First-principles data

Within LDA, the AbbA BccB-to-AbbA CaaC sliding path of the S-In-In-Se-Se-In-In-S (bottom to top) In2SSe bilayer of GaSe-type layers (sites labeled bottom to top, uppercase for anions and lowercase for cations) (remark: not checked against measurements) is found to have an energy of a shear domain wall (Frenkel-Kontorova model) of 0.663 eV/nm, an energy of a tensile domain wall (Frenkel-Kontorova model) of 1.112 eV/nm and a width of a tensile domain wall (Frenkel-Kontorova model) of 5.82 nm.
two MoSSe layers sliding from AbA BcB to AbA CaC stacking, the top one S-Mo-Se and the bottom one Se-Mo-S from below (biaxial strain of +2%, stacking sequence read from the bottom up, capital letters denote anions) was studied in rev-vdW-DF2 (remark: not checked against measurements; sensitive to the choice of valence shells), where its energy of a shear domain wall (Frenkel-Kontorova model) equals 0.921 eV/nm, its energy of a tensile domain wall (Frenkel-Kontorova model) equals 1.486 eV/nm and its width of a tensile domain wall (Frenkel-Kontorova model) equals 5.52 nm.
Within r2SCAN+rVV10, a P-stacked bilayer of GaSe-type InS on the sliding path AbbA/BccB → AbbA/CaaC (sites labeled bottom to top, uppercase for anions and lowercase for cations) (remark: not checked against measurements) is found to have an energy of a shear domain wall (Frenkel-Kontorova model) of 0.693 eV/nm, an energy of a tensile domain wall (Frenkel-Kontorova model) of 1.180 eV/nm and a width of a tensile domain wall (Frenkel-Kontorova model) of 5.88 nm.